Computed values

Compound, Space group, Case, Method, Remark, ΔH_f [eV per atom]
Ga2Al3As4Sb, R3m, -, PBE+D3, doubtful: it includes the strain energy of another functional's geometry, -0.35
MgSn4Se3Te2, Cm, -, SevenNet-0 (machine-learned potential), -, -0.50
InGaSe2, P-3m1, "sheet, 1 layer", DFT (LDA), doubtful: it includes the strain energy of another functional's geometry, -0.45
SrCaHfRuO6, I-4, -, DFT-PBEsol, -, -2.66
Mg3SSe2, I-4m2, -, DFT-PBEsol, -, -1.28
LaIn, I4/mmm, -, PET-OMat-S (machine-learned potential), -, -0.53
Ir3Co3Al2, P-6m2, -, DFT-PBEsol, -, -0.22
Al4B4N4As3P, P-6m2, -, PET-OMAD-S (machine-learned potential), doubtful: it includes the strain energy of another functional's geometry, -0.23
Sb3GaSe3STe2, Cm, -, DFT (LDA), doubtful: it includes the strain energy of another functional's geometry, -0.22
Zr2TaRuO8, Imm2, -, SCAN, doubtful: it includes the strain energy of another functional's geometry, -2.97
AlIn2GaO6, R3, -, MACE-MPA-0 (machine-learned potential), -, -2.11
TiIn3O6, R3, -, SevenNet-0 (machine-learned potential), -, -1.92